{"compound": "PdNiSi2", "space_group": "Pmn21", "method": "PBE", "cell volume per atom [Å³ per atom]": 13.8}
{"compound": "N6NbTi5", "space_group": "P-3m1", "system": "+2.25% uniaxial deformation along [1-100]", "method": "GFN1-xTB (tight binding)", "cell volume per atom [Å³ per atom]": 8.6}